Crystal & Symmetry & Case & Theory & Result \\
\hline
triclinic VTiMnSe₄ & P1 & Ru incorporated on the Ti sublattice, 1 out of 4 & LDA & total spin magnetic moment of the cell 0.000 μ_B; maximum spin magnetic moment on a single atom 4.186 μ_B \\
tetragonal Zn₅Cu₄Ag & P4/mmm & (110) facet, slab thickness = 8.1 Å & SG4 & electron work function 4.44 eV \\